At the r²SCAN level, Ga$_2$Co$_2$Ge [#164] shows a heat of formation of -0.15 eV/atom.